Computed values

formula, space group, system, functional, remark, result
ordered Ba0.5Sr0.5Hf0.5Zr0.5O3, "C2/c, No. 15", -, MACE-MPA-0+D3(BJ) (machine-learned potential), -, volume 14.4 Å³ per atom
ordered MgS0.25Se0.75, "P-6m2, No. 187", "(11-20)-oriented surface, film thickness 8.9 Å", LDA, -, electron affinity 3.54 eV
ordered Si1.5Ge1.5N4, "Pm, No. 6", "neutral Si vacancy (V_Si) (site 2 of 3), 28-atom cell, chemical potentials of the pure elements", MACE-MPA-0 (machine-learned potential), -, formation energy 11.30 eV
Al6Ni2TaTi3, "P2/m, No. 10", "(100)-oriented surface, film thickness 13.5 Å", GGA-PBE, -, work function 4.67 eV
NbSSe, -, "Bi at the Se position (Bi_Se) in a sheet, on 1 of 12 sublattice sites", GGA-PBEsol, -, lattice constant a 3.337 Å; height between the outermost atoms 3.894 Å; mean distance from the doped site to its 3 nearest neighbours 3.051 Å; change in area per atom -1.194 %
CrMo3N4, "P-3m1, No. 164", "neutral Cr vacancy (V_Cr), 32-atom cell, chemical potentials of the pure elements", GGA-PBEsol, -, formation energy 0.32 eV
SnLiMg, "F-43m, No. 216", "(110)-oriented surface, film thickness 6.7 Å", SevenNet-0 (machine-learned potential), -, surface energy 0.41 J/m²
ordered Hf0.5Ti0.5Si2, "Amm2, No. 38", -, MACE-MPA-0 (machine-learned potential), without LO-TO splitting, highest zone-center phonon frequency 408 cm⁻¹
L10 CuNi, P4/mmm, "Al substituting for Ni, 1 in 16", GGA-PBEsol, -, substitution energy -1.64 eV
ordered Zr0.5Ti0.5Se2, "P2/m, No. 10", "Bi at the Se position (Bi_Se) (next to 2 Ti and 1 Zr), -1.5% equibiaxial strain parallel to (100), Bi doping level 6.25%", LDA, -, density of states within about 0.4 eV of the Fermi level 0.409 states/eV per atom
PtPdSi2, "Pmc21, No. 26", -, MACE-MPA-0 (machine-learned potential), -, formation energy -0.62 eV per atom
MoWTaP3, "Amm2, No. 38", -, WC, -, density of states within about 0.4 eV of the Fermi level 0.410 states/eV per atom